Q: What does DFT-r2SCAN give for a Se atom occupying an O lattice site (site 4 of 4) in Ti2MgO4 (R3m, #160) (1 out of 16)?
A: The substitutional energy is 5.26 eV.

Task: estimate the DFT-PBEsol result for an Os atom occupying a Fe lattice site in Fe4MnSc (F-43m, #216) (1 out of 16).
Answer: substitutional energy 0.10 eV

Q: What does MACE-MPA-0 (machine-learned potential) give for an Al atom occupying a Ge lattice site in NiSr2Ge (R3m, #160) (1 out of 7)?
A: The substitutional energy is 0.88 eV.

Task: estimate the DFT-HSE06 result for Mo substituting for W in HfW4O12 (I4/mmm) (1 in 16).
Answer: substitutional energy 0.16 eV

Task: estimate the GAM result for S substituting for O (site 1 of 4) in MgNiP2O7 (C2) (1 in 21).
Answer: substitutional energy 4.13 eV

Task: estimate the DFT-PBEsol result for an I atom occupying a Te lattice site in chalcopyrite silver indium ditelluride (1 out of 16) (remark: doubtful).
Answer: substitutional energy 0.20 eV

Task: estimate the DFT-PBEsol result for Hf substituting for Yb (9-fold site) in Yb5Ag3 (Fmmm) (1 in 20) (remark: doubtful).
Answer: substitutional energy 1.38 eV

Q: What does DFT-r2SCAN give for a P atom occupying a Se lattice site in Al2CdS3Se (P1, #1) (1 out of 5)?
A: The substitutional energy is 2.11 eV.

Q: What does DFT (LDA) give for a C atom occupying a N lattice site (site 3 of 3) in CaB2N3H13 (P2_1/c, #14) (1 out of 12) (remark: doubtful: it includes the strain energy of another functional's geometry)?
A: The substitutional energy is 4.06 eV.

Task: estimate the DFT-r2SCAN result for In substituting for Al (next to 7 Al and 5 W) in W2MoAl8 (C2/m) (1 in 24).
Answer: substitutional energy 1.32 eV

Task: estimate the DFT (LDA) result for Se substituting for Sb (site 6 of 8) in In3GaSb4 (Cm) (1 in 24) (remark: doubtful: it includes the strain energy of another functional's geometry).
Answer: substitutional energy -0.45 eV

Task: estimate the PET-OMat-S (machine-learned potential) result for a B atom occupying a Sn lattice site in rock-salt stannous selenide (Fm-3m, #225) (1 out of 16).
Answer: substitutional energy 1.87 eV

Task: estimate the r²SCAN+rVV10 result for a K atom occupying a Na lattice site (next to 3 As, 1 Li and 2 Na) in LiNa3Cs2As2 (Pm, #6) (1 out of 12).
Answer: substitutional energy 0.16 eV

Task: estimate the r²SCAN+SOC result for B substituting for Al in Zr5AlSn3 (P63/mcm) (1 in 4).
Answer: substitutional energy -0.34 eV

Q: What does DFT-r2SCAN give for a Cd atom occupying a Zn lattice site (next to 2 Ni and 7 Zn) in Zn6Ni (Cmcm, #63) (1 out of 24)?
A: The substitutional energy is 0.19 eV.

Q: What does DFT-PBEsol give for a Cd atom occupying an Au lattice site in Au3Ir2Hf3 (P-62m, #189) (1 out of 9)?
A: The substitutional energy is 0.44 eV.

Q: What does WC give for a Ca atom occupying a Zr lattice site in cubic trizirconium tetranitride (1 out of 12) (remark: doubtful: it includes the strain energy of another functional's geometry)?
A: The substitutional energy is 3.60 eV.

Q: What does DFT-HSE06 give for a Sb atom occupying a P lattice site (site 2 of 2) in Mg2Si2P3As (C2, #5) (1 out of 12) (remark: doubtful: it includes the strain energy of another functional's geometry)?
A: The substitutional energy is 1.10 eV.

Q: What does DFT-HSE06 give for V substituting for Ti in Ti2ZnN (P63/mmc) (1 in 16)?
A: The substitutional energy is 0.84 eV.

Task: estimate the DFT-r2SCAN result for In substituting for Al (site 1 of 2) in Co2NiCuAl4 (Amm2) (1 in 16).
Answer: substitutional energy 1.72 eV

Q: What does DFT-PBEsol give for an Ag atom occupying a Cd lattice site in CdCu2GeS3Se (Cm, #8) (1 out of 4)?
A: The substitutional energy is 0.99 eV.

Task: estimate the DFT-HSE06 result for an Al atom occupying a Ga lattice site in GaRh2CaSi (I4mm, #107) (1 out of 5).
Answer: substitutional energy -0.15 eV

Task: estimate the DFT-PBEsol result for a Ni atom occupying a Pt lattice site in fluorite-type Sn2Pt (1 out of 8).
Answer: substitutional energy 0.83 eV

Q: What does SevenNet-l3i5 (machine-learned potential) give for a Sn atom occupying an As lattice site in KAs4O6Br (P6/mmm, #191) (1 out of 12)?
A: The substitutional energy is 0.27 eV.

Task: estimate the PET-MAD-S 1.6 (machine-learned potential) result for Pb substituting for Ga in Ti4Ru5Ga (P4/mmm) (1 in 4).
Answer: substitutional energy 2.33 eV

Q: What does PET-OMat-S (machine-learned potential) give for an Ag atom occupying a Fe lattice site (next to 4 B, 8 Co, 1 Fe and 2 Ni) in NiCo4Fe3B4 (Cmm2, #35) (1 out of 9)?
A: The substitutional energy is 2.46 eV.

Task: estimate the SevenNet-0 (machine-learned potential) result for Pd substituting for Cu in LaCu2Al3 (P6/mmm) (1 in 18).
Answer: substitutional energy -1.15 eV

Task: estimate the DFT-PBEsol result for Au substituting for Pt in BaPtCu (P-6m2) (1 in 8).
Answer: substitutional energy -0.05 eV

Q: What does PET-OMat-S (machine-learned potential) give for Ca substituting for Mg in Mg2Pt3Si (R-3m) (1 in 8)?
A: The substitutional energy is -0.52 eV.

Q: What does r²SCAN+SOC give for a La atom occupying an Y lattice site in PdYBa2O6 (Fm-3m, #225) (1 out of 4)?
A: The substitutional energy is 1.10 eV.

Q: What does DFT-HSE06 give for an Al atom occupying a Zn lattice site in ordered Hf0.5Zr0.5Zn2 (F-43m, #216) (1 out of 16)?
A: The substitutional energy is -0.67 eV.

Task: estimate the DFT-HSE06 result for a N atom occupying an O lattice site (site 3 of 5) in magnesium chromate(VI) (C2/m, #12) (1 out of 32).
Answer: substitutional energy 4.80 eV